First-principles data

RbLi2AsSe4 (#121)
functional: r2SCAN+rVV10
mean atomic volume: 26.4 Å^3/atom